Task: estimate the r²SCAN result for tetragonal BaLa2PtO5 [#127].
Answer: electron density of states mass 1.3 m_e, effective density of conduction states at 300 K 3.5e+19 per cm³, distance to the next conduction band 0.00 eV, hole mass 2.5 m_e, hole density of states mass 2.9 m_e and effective density of valence states at 300 K 1.2e+20 per cm³

Task: estimate the r²SCAN result for tetragonal La2ZrPt4Ga3 [#115].
Answer: unscreened plasma energy of free electrons 3.43 eV, least unscreened plasma energy over polarisations 1.43 eV, lowest plasmon 13.46 eV, sunlight absorbed by an opaque piece 44 %, daylight through a 10 nm film 31 % and width of hyperbolic range 0.00 eV